DFT results

## In4Al4P7As (Pm), Ga substituting for In (site 3 of 4), 1 in 8
DFT (PBEsol) results
substitution energy: -0.4 eV

## quadruple perovskite CaCu₃Mn₄O₁₂ (Im3̄), neutral Ca-on-Cu antisite, supercell of 40 atoms
N12 results
net spin magnetisation per cell: 19 Bohr magnetons
maximum spin magnetic moment on a single atom: 2.427 Bohr magnetons

## In3GaAs4 (P-4m2), Zn substituting for In (site 3 of 3), 1 in 12
DFT (PBEsol) results
substitution energy: 0.5 eV

## tetragonal TlCdF₂Br (P4mm)
HSE06 hybrid DFT results
theoretical direct band gap: 4.173 eV

## monoclinic Rb₂MoO₂S₂ (C2/c), (001) surface plane, 8.4 Å thick film
DFT (PBEsol) results
theoretical direct band gap: 2.517 eV

## CdClI (P21/m), sheet, 1 layer
HSE06+D3 results
IP: 7.1 eV

## rhombohedral Tl₂O₆BrCl (R3m)
BEEF-vdW results
hole eff. mass (directional harmonic avg.): 8.948 m₀
Voigt–Reuss–Hill shear modulus: 5.98 GPa
modulus of elasticity (Hill average): 15.45 GPa
elastic modulus C11: 26.20 GPa
elastic modulus C12: 11.29 GPa
elastic modulus C13: 8.06 GPa

## tetragonal TaNbIn (I4mm), (100) surface plane, 3.5 Å thick film
HSE06 hybrid DFT results
work function φ: 3.5 eV

## trigonal Nb₃MoAl₂C₂ (P3m1), (112̄0) surface plane, 6.1 Å thick film
r2SCAN meta-GGA results
near-Fermi-level density of states (DOS, window half-width ≈ 0.2 eV): 0.614 states/eV per atom

## hexagonal MoNi₇ (P6̄m2)
mBEEF results
near-Fermi-level density of states (DOS, window half-width ≈ 0.4 eV): 1.379 states/eV per atom

## rhombohedral Bi₆TeO₁₂ (R3̄), Zr on the Bi site, 1 out of 12
SevenNet-0 (machine-learned potential) results
substitution energy: -5.4 eV

## monoclinic chromium diphosphide (C2/m), (100) surface plane, 7.1 Å thick film
MS1 results
remark: doubtful: it includes the strain energy of another functional's geometry
γ_surf: 1.5 J m⁻²

## monoclinic In₃Ga₂PAs₄ (Cm)
HSE06 hybrid DFT results
E_form: -0.4 eV atom⁻¹

## monoclinic MgZn₅O₆ (C2/m), (100) surface plane, 6.4 Å thick film
DFT (PBEsol) results
γ_surf: 0.8 J m⁻²

## LaLu2TaO7 (Cmcm), W substituting for Ta, 1 in 4
DFT (PBEsol) results
substitution energy: 3.4 eV

## rhombohedral VSn₂Se₆ (R3̄), sheet, 1 layer thick
r2SCAN+D3(BJ) results
mean nearest-neighbour distance: 2.555 Å
vertical height h between the lowest and highest atoms: 3.025 Å
a: 6.503 Å

## tetragonal RhAuIn₄ (P4/mmm), (101) surface plane, 3.7 Å thick film
r2SCAN meta-GGA results
near-Fermi-level density of states (DOS, window half-width ≈ 0.2 eV): 0.605 states/eV per atom

## Bi2SbGaTe6, sheet
r2SCAN meta-GGA results
electron affinity χ: 4.9 eV

## rhombohedral Ir₃Co₂ (R3̄m), (101̄1) surface plane, 9.2 Å thick film
DFT-LDA results
net magnetization: 0.6 μ_B/atom

## V4W3 (I4/mmm), (101) surface, 9.1 Å film
r2SCAN meta-GGA results
mean nearest-neighbour distance: 2.544 Å
slab thickness d between the centres of the outermost atoms: 8.224 Å
separation of the closest pair of atoms: 2.451 Å

## orthorhombic La₂PdCu₃Sn₄ (C222)
HISS results
near-Fermi-level density of states (DOS, window half-width ≈ 0.4 eV): 0.343 states/eV per atom

## monoclinic barium orthosilicate (P2₁/m), B on the Si site, 1 out of 8
DFT (PBEsol) results
theoretical width of the largest electronic gap close to E_F: 4.116 eV
theoretical energy of the lowest unoccupied state relative to the highest occupied state: 0.103 eV

## hexagonal MgAu₆In (P6̄m2), neutral N interstitial defect, supercell of 24 atoms
DFT (PBEsol) results
near-Fermi-level density of states (DOS, window half-width ≈ 0.4 eV): 0.283 states/eV per atom

## D019 WIr3 (P63/mmc), Fe substituting for W, 1 in 6
r2SCAN meta-GGA results
near-Fermi-level density of states (DOS, window half-width ≈ 0.4 eV): 0.482 states/eV per atom
spin polarization near E_F: -0.37 %
net spin magnetisation per cell: 4.704 Bohr magnetons
maximum spin magnetic moment on a single atom: 3.510 Bohr magnetons

## rhombohedral Be₃HgTeS₃ (R3m)
MACE-MPA-0 (machine-learned potential) results
Voigt–Reuss–Hill shear modulus: 30.59 GPa
modulus of elasticity (Hill average): 78.97 GPa
highest zone-center phonon frequency of the computed cell: 511.8 1/cm
ΔE_mix vs. P4̄3m Be₃HgTe₄ and P4̄3m Be₃HgS₄: 78.88 meV/atom
ν (Hill average): 0.290
polycrystalline longitudinal elastic wave velocity v_l: 4.625 km s⁻¹

## trigonal Ti₆In₂N (P3̄m1), (101̄0) surface plane, 20.4 Å thick film
HSE06 hybrid DFT results
theoretical bandgap: 0.0 eV

## monoclinic Ta₅Co (C2/m), (100) surface plane, 19.2 Å thick film
r2SCAN meta-GGA results
work function φ: 4.1 eV

## monoclinic NaP₂SbS₆ (P2₁), Ge on the P site (site 1 of 2), 1 out of 8
DD-RSH-CAM results
theoretical width of the largest electronic gap close to E_F: 2.041 eV
theoretical energy of the lowest unoccupied state relative to the highest occupied state: 1.448 eV
net spin magnetisation per cell: 1 Bohr magnetons
maximum spin magnetic moment on a single atom: 0.144 Bohr magnetons

## tetragonal scheelite bismuth vanadate, Zr on the vanadium site, 1 out of 4
MS0 results
remark: doubtful: it includes the strain energy of another functional's geometry
substitution energy: -0.9 eV

## Mg3ZnSi2O8 (P-3m1), Ga substituting for Si, 1 in 6
r2SCAN meta-GGA results
net spin magnetisation per cell: 1 Bohr magnetons
maximum spin magnetic moment on a single atom: 0.115 Bohr magnetons

## cubic Ba₂PtInO₆ (Fm3̄m), C on the O site, 1 out of 24
r2SCAN meta-GGA results
near-Fermi-level density of states (DOS, window half-width ≈ 0.4 eV): 0.457 states/eV per atom

## beta-arsenic telluride (R3̄m), Mn on the As site, 1 out of 14
HSE12s results
theoretical width of the largest electronic gap close to E_F: 0.594 eV
theoretical energy of the lowest unoccupied state relative to the highest occupied state: 0.000 eV
net spin magnetisation per cell: 4 Bohr magnetons
maximum spin magnetic moment on a single atom: 4.551 Bohr magnetons
lab value: undoped As2Te3 (amorphous): optical gap = 0.83 eV (298 K, Tauc gap)